Simulation summary

- amorphous In-Ga-Zn oxide (In:Ga:Zn = 4:2:3), O atom (bonded to 2 In and 2 Zn at 1.94 to 2.17 Å), defect-free, quenched sample 2: HSE06 on r²SCAN geometries (remark: such values missed their lab check; a learned potential made the glass) quadrupole coupling C_Q of ¹⁷O 3.85 MHz
- a-InGaZnO4 obtained at a quenching rate of 270 K ps⁻¹, O atom (bonded to 2 In and 1 Zn at 1.97 to 2.08 Å), defect-free, quenched sample 1: LAK on r²SCAN geometries (remark: such values missed their lab check; a learned potential made the glass) quadrupole coupling C_Q of ¹⁷O 5.11 MHz
- a-Al2O3 with a surface OH coverage of 7.2 per nm², reaction O-H* + Mo(MeCp)(CO)2(NO) → O-Mo(CO)2(NO)* + MeCpH (Mo(MeCp)(CO)2(NO) = dicarbonyl(methylcyclopentadienyl)(nitrosyl)molybdenum) at a full inhibitor layer of acetylacetone (enol) (bound by Hacac + OH* → C5H7O2* + H2O; 3.6 per nm²), less one molecule per cell,, 1.11 nm² cell, gas at 10 Pa: transition-state theory on ωB97M-V//r²SCAN+rVV10 (remark: not checked against measurements; one patch of a glass that a learned potential made; the slab has a lower form; with estimated vibrations) log10 of the net rate per site in s⁻¹, ignoring competing reactions (150 °C) -18.0, log10 of the net rate per site in s⁻¹, ignoring competing reactions (250 °C) -15.0, log10 of the net rate per site in s⁻¹, ignoring competing reactions (350 °C) -12.9
- gas-phase reaction La(Me-amd)3 + H2O → La(OH)(Me-amd)2 + HMe-amd, Me-amd: N,N'-dimethylacetamidinato: transition-state theory on ωB97M-V//PBE0-D3(BJ) (remark: not checked against measurements; the saddle lies below the separated products; the reactants first form a complex; the barrier from the reactants' complex may be much higher) log10 of the rate per molecule in s⁻¹ under 100 Pa of the co-reactant (300 °C) 6.0, log10 of the rate per molecule in s⁻¹ under 100 Pa of the co-reactant (400 °C) 5.2